Within BEEF-vdW, Mo substituting for Hg in Cu2HgSnTe4 (I-42m) (1 in 4) (remark: doubtful: the moment doesn't fit the electron count, so bands are partly filled on this k-mesh) is found to have a total magnetic moment per cell of 1.377 μB and a largest atomic spin magnetic moment of 0.967 μB.
A neutral Al vacancy (site 2 of 3) in rhombohedral Al$_3$B$_2$N$_5$ (R3m, no. 160) (40-atom cell) was studied in DFT-PBEsol (remark: doubtful: the moment doesn't fit the electron count, so bands are partly filled on this k-mesh), where its total magnetic moment per cell equals 1.875 μB and its largest atomic spin magnetic moment equals 0.586 μB.
A Cd dopant on an Al site in delta-AlLiO$_2$ (1 in 10) was studied in DFT-PBEsol, where its total magnetic moment per cell equals 0.999 μB and its largest atomic spin magnetic moment equals 0.193 μB.
A C dopant on a S site (site 3 of 6) in HP2-SiS$_2$ (1 in 24) was studied in MS1, where its total magnetic moment per cell equals 2.001 μB and its largest atomic spin magnetic moment equals 0.814 μB.